| Formula | Space group | System | Method | Result |
|---|---|---|---|---|
| Bi2SiO5 | Cmc21 | wavelength: 589 | HSE06 with independent particles | linear absorption coefficient at a wavelength of 589 nm from HSE06 hybrid-functional bands 0 per μm; electronic dielectric constant ε∞ (HSE06, IPA) 4.27; Vd (HSE06 bands) 30.3 |
| olivine-type Mg2GeS4 | - | wavelength: 589 | HSE06 with independent particles | linear absorption coefficient at a wavelength of 589 nm from HSE06 hybrid-functional bands 0 per μm; electronic dielectric constant ε∞ (HSE06, IPA) 4.94; Vd (HSE06 bands) 20.8 |
| trigonal Zr(HPO3)2 | P-3m1, No. 164 | wavelength: 589 | HSE06 with independent particles | linear absorption coefficient at a wavelength of 589 nm from HSE06 hybrid-functional bands 0 per μm; electronic dielectric constant ε∞ (HSE06, IPA) 2.77; Vd (HSE06 bands) 50.2 |
| CsCuTe3 | C2/c | wavelength: 589 | HSE06 with independent particles | linear absorption coefficient at a wavelength of 589 nm from HSE06 hybrid-functional bands 18.88 per μm; electronic dielectric constant ε∞ (HSE06, IPA) 7.95 |